Calculated properties

When In2Ga4BP7 (Cm, no. 8) is calculated with r²SCANh, the calculated widest gap near the Fermi level is 1.480 eV and the calculated gap between filled and empty levels is 1.480 eV.